HISS + transition-state theory with r²SCAN prefactors predicts that H interstitial defect in a low-density amorphous InGaZnO4 network (5.53 g cm⁻³) (independent structural model 6 with 168 atoms) (remark: a learned potential made the glass; the activation energy is too high, to judge by measurements) has a log10 of the defect diffusion coefficient in cm²/s for charge state +1 at 100 °C of -20.0.